AlInN2 (space group Pmn21, #31) by DFT-PBE -> lattice constant a 3.322 Å, lattice constant b 5.891 Å, lattice constant c 5.338 Å
Sc4YN5 (space group C2/m, #12) by DFT-PBEsol -> bulk modulus 200 GPa
InGaS2 (space group P-6m2), neutral H interstitial, 32-atom cell by PBE+D3(BJ) -> largest shift of a host atom 0.509 Å
ZrHfS2Te2, 2D form by DFT-PBE (remark: doubtful) -> work function 4.62 eV
W2S3Se (space group P3m1, #156), Fe substitutional on W (FeW) (next to 6 S), +1% biaxial strain in the (0001) plane, 1/8 doping by DFT-HSE06 -> calculated gap between filled and empty levels 0.022 eV, net spin moment of the cell 2 μB, largest spin moment on one atom 2.968 μB
Al3AgLa(100) surface (space group I4mm, #107), d_slab = 6.6 Å by PET-MAD-S 1.6 (machine-learned potential) -> surface energy 1.19 J/m2
Ga2TeS, 2D form by DFT-r2SCAN (remark: doubtful) -> ionization energy 5.07 eV
PtK2H4(100) surface (space group I4/mmm, #139), d_slab = 8.5 Å by DFT-PBEsol -> electron affinity 2.35 eV
Zr2PbBaO6 (space group Amm2, #38), neutral Pb self-interstitial (Pb_i), supercell size: 30 atoms, reference: pure elements by SevenNet-0 (machine-learned potential) -> formation energy 4.35 eV
ZrTiSi2 (space group Pmn21) by DFT-PBE -> lattice constant a 3.728 Å, lattice constant b 6.772 Å, lattice constant c 5.184 Å, density 4.956 g/cm³, mean distance to the nearest neighbour 2.545 Å, shortest distance between two atoms 2.442 Å
TiSnS3Se (space group P3m1), Bi substituting for Sn, 1 in 4 by PBE+rVV10L (remark: doubtful: the moment doesn't fit the electron count, so bands are partly filled on this k-mesh) -> net spin moment of the cell 0.556 μB, largest spin moment on one atom 0.061 μB
ScGe2SbTe5 (space group P3m1, #156), neutral Sb-on-Ge antisite defect (SbGe) (site 1 of 2), supercell size: 36 atoms, reference: pure elements by PET-OMAD-S (machine-learned potential) (remark: doubtful: it includes the strain energy of another functional's geometry) -> formation energy 0.19 eV
HfZrGeTiO8 (space group P2, #3) by DFT-r2SCAN (remark: doubtful) -> hole mass (harmonic mean over directions) 2.323 m_e
SiGe2 (space group P3m1, #156), Ga substitutional on Si (GaSi) (next to 4 Si), doped with 25% gallium by WC -> calculated gap between filled and empty levels 0.000 eV
In5P2Sb3(100) surface (space group Imm2, #44), d_slab = 4.4 Å by DFT-r2SCAN -> calculated smallest direct gap 1.733 eV
Zn2CdMgO4 (space group P3m1, #156), neutral Mg self-interstitial (Mg_i), periodic cell with 32 atoms by HSE06@PBE -> calculated gap between filled and empty levels 0.881 eV